Simulation summary

- CrPd2Ag [P4/mmm, tetragonal]: r2SCAN mean atomic volume 15 A^3/atom
- Mo2SnS6 [P3m1, trigonal], neutral sulfur vacancy (site 4 of 6), 36-atom cell, from the pure elements: LDA (remark: doubtful: it includes the strain energy of another functional's geometry) formation enthalpy 3.8 eV
- SrThBr6 [Pmma, orthorhombic], 2D form, 2 layers: HISS electron band mass 1.03 m₀
- K2CdSbH [P21/m], (100) surface, 14.1 Å film: r2SCAN ionisation energy 2.0 eV
- Y2AlCoIr2 [C2/m, monoclinic]: PBEsol power reflection coefficient at 589 nm 59.23 %, real refractive index (589 nm) 3.147, k at 589 nm 3.699, real refractive index (193 nm) 1.390, k at 193 nm 1.765
- RuCo3 [P-3m1, trigonal]: HSEsol computed electronic band gap 0.0 eV
- Mg2Ga [P31c, trigonal], indium substituting for gallium (site 1 of 2), 1 in 18: HSE06 (remark: doubtful: the cells may differ in a second way, such as a distortion that only some of them made, so their differences needn't come from the stated change) substitution energy E_sub 0.4 eV
- Ag7In3 [P-1, triclinic]: r2SCAN+D3(BJ) DOS within ~0.4 eV of EF 0.268 states/eV per atom